{"formula": "H2 adsorbed on the Ru(10-15) surface", "xc": "detailed balance with unit sticking on r2SCAN+rVV10//rev-vdW-DF2", "remark": "the same calculation in rev-vdW-DF2 missed its lab check on binding energies", "log10(k_des/s⁻¹) at 200 °C": 6.3, "log10(k_des/s⁻¹) at 300 °C": 7.6, "log10(k_des/s⁻¹) at 400 °C": 8.5}
{"formula": "CH3NCH2 adsorbed on the Mo(110) surface", "xc": "detailed balance with unit sticking on r2SCAN+rVV10//rev-vdW-DF2", "remark": "the same calculation in rev-vdW-DF2 missed its lab check on binding energies", "log10(k_des/s⁻¹) at 200 °C": -13.1, "log10(k_des/s⁻¹) at 300 °C": -7.7, "log10(k_des/s⁻¹) at 400 °C": -4.0}
{"formula": "surface-bound Si(CH3)3(OC(CH3)(CHC(CH3)(O))) on Cu(111)", "xc": "detailed balance with unit sticking on rev-vdW-DF2", "remark": "this method missed its lab check on binding energies", "log10(k_des/s⁻¹) at 200 °C": 8.3, "log10(k_des/s⁻¹) at 300 °C": 10.1, "log10(k_des/s⁻¹) at 400 °C": 11.3}
{"formula": "WO2I2 surface species on an WSi2(112) slab (tetragonal, Si-terminated)", "xc": "detailed balance with unit sticking on r2SCAN+rVV10//rev-vdW-DF2", "remark": "the same calculation in rev-vdW-DF2 missed its lab check on binding energies; the surface itself rearranges; some starts fell apart, so it may be short-lived", "log10(k_des/s⁻¹) at 200 °C": -17.8, "log10(k_des/s⁻¹) at 300 °C": -11.5, "log10(k_des/s⁻¹) at 400 °C": -7.1}